Computed values

PbSe$_{9}$Sn$_{3}$Sr$_{2}$ in C2 was studied in DFT (r2SCAN) (remark: doubtful: it includes the strain energy of another functional's geometry), where its alloy formation enthalpy from the Amm2 parent compounds PbSnSe$_{3}$ and SrSnSe$_{3}$ equals 0.310 meV/atom.